First-principles data

Hf2TaTe6 in C2/m by rVV10 → formation energy per atom -0.56 eV per atom
Pd₃In₂As in Cmc2₁ by optPBE-vdW (remark: doubtful: it includes the strain energy of another functional's geometry) → formation energy per atom -0.37 eV per atom